When 2H-WSe2 (P63/mmc) is calculated with HSE06+D3(BJ) (remark: doubtful: it includes the strain energy of another functional's geometry), the E_f is -0.6 eV atom⁻¹. As measured, it has a formation enthalpy of -190.2 kJ/mol (298.15 K, third-law evaluation of vapour pressures at 1173-1423 K, uncertainty 10 kJ/mol, Knudsen effusion).
When TaNb2Sb3 (Imm2) is calculated with OFR2 (remark: doubtful: it includes the strain energy of another functional's geometry), the E_f is -0.1 eV atom⁻¹.
We ran HSE on ScGe2SbSeS4 (Cm) and found that its E_f is -0.7 eV atom⁻¹.
When CdZn2Se2S (Cc) is calculated with HSE, the E_f is -0.9 eV atom⁻¹.